DFT-r2SCAN run on TiCrBe₂ (space group P4/mmm, No. 123) finished: formation energy = 0.01 eV per atom